Ba2Sn3O8 in C2/m, no. 12, biaxial ε_∥ = -0.75%, (001) plane / r²SCAN+D3(BJ)-ATM / computed band gap 2.90 eV
RhBr3 in C2/m, at 4 GPa / HSEsol / computed band gap 2.36 eV
CdZn2SSe2 in Cm, no. 8 / TASK / hole mass (harmonic mean over directions) 0.420 m_e
K3NaH2O2Cl2 in Pm / MACE-MPA-0 (machine-learned potential) / volume 20.8 Å³/atom
TaMoN2 in Pmma, no. 51 / optB86b-vdW / formation energy -0.90 eV/atom
AgCu in Pmma, no. 51 / EAM (force field) / bulk modulus 114 GPa
NaLiScMnSe4 in P2/m, no. 10 / DFT-LDA (remark: doubtful: it includes the strain energy of another functional's geometry) / formation energy -1.05 eV/atom
Zr3As2O3 in Cmcm, no. 63 / HSE06 hybrid DFT / computed band gap 0.76 eV
AlB3N4 in P-43m, -3% uniaxial strain along [111] / DFT (PBEsol) / energy relative to the unstrained cell 13.96 meV/atom / uniaxial stress, positive in tension -21.32 GPa
AgCu5 in P4/mmm, no. 123 / EAM (force field) / volume 13.0 Å³/atom
stannite-type Cu2HgSiTe4, biaxial ε_∥ = +1%, (110) plane / r2SCAN meta-GGA / volume 28.4 Å³/atom
In6PSb5 in P3m1, no. 156 / DFT (PBEsol) (remark: without LO-TO splitting) / highest zone-center phonon frequency 292 cm-1